We ran r2SCAN+rVV10 on the etch step (*O)3SiF + CHF3(g) → (*O)2SiF2 + *OCHF2 (CHF3 breaking the Si-O back bond) on (101) surface of α-cristobalite SiO2 with a single-silanol density of 4.9 nm⁻² (lateral cell size: 1.63 nm²) (remark: not checked against measurements) and found that its reactant adsorption energy (negative if bound) is -0.39 eV and its reaction energy ΔEr (product relative to isolated reactants) is 0.29 eV.
We ran ωB97M-V//ωB97X-D3(BJ) on gaseous SnMe2I2 (name: diiododimethyltin) and found that its cation energy change on optimisation from the neutral molecule's geometry (cation isomerises) is -0.72 eV.
We ran PBEsol + defect scattering theory on Cl substituting for Ni in an off-center position in Al3Ni2 (space group No. 164) (remark: not checked against measurements) and found that its orientationally averaged specific residual resistivity (dilute limit) is 28.9 μΩ cm per at.%.
We ran PBEsol on Cu7Cd4As (space group Pnnm) (r2SCAN structure, axes c < a < b) and found that its average Fermi velocity is 6.23 ×10⁵ m/s.